Calculated properties

GdCuMnGe2 in I-4m2 was studied in r²SCAN, where its stiffness matrix element C13 equals 70.22 GPa, its stiffness matrix element C33 equals 159.8 GPa, its stiffness matrix element C44 equals 63.48 GPa, its maximum site-projected spin moment equals 7.183 Bohr magnetons, its Poisson's ratio from the Hill-averaged bulk and shear moduli equals 0.255 and its speed of sound (longitudinal, polycrystalline) equals 4.681 km s⁻¹. Within GGA-PBEsol, GaSnIO6 in P312 is found to have a stiffness matrix element C13 of 58.95 GPa, a stiffness matrix element C33 of 104.8 GPa, a stiffness matrix element C44 of 38.55 GPa, a Poisson's ratio from the Hill-averaged bulk and shear moduli of 0.313, a speed of sound (longitudinal, polycrystalline) of 5.253 km s⁻¹ and a shear sound speed (polycrystalline) of 2.741 km s⁻¹.